First-principles data

monoclinic KAu2F7 (C2/c, monoclinic) by r²SCAN -> distance to the next valence band 0.00 eV